Al6Co3Ir3Ta4 [C2, no. 5] | PET-OMat-S (machine-learned potential) | shear modulus (Hill average) 59.28 GPa | Young's modulus (Hill average) 160.7 GPa | energy relative to the Fmm2 order with 75% unlike pairs -0.295 meV/atom | Poisson's ratio (Hill average) 0.355 | longitudinal speed of sound in a polycrystal 4.771 km/s | transverse speed of sound in a polycrystal 2.263 km/s
B2PSb [R3m, no. 160] | SG4 | shear modulus (Hill average) 100.5 GPa | Young's modulus (Hill average) 240.4 GPa | elastic constant C11 266.4 GPa | elastic constant C12 70.30 GPa | elastic constant C13 47.45 GPa | elastic constant C33 322.9 GPa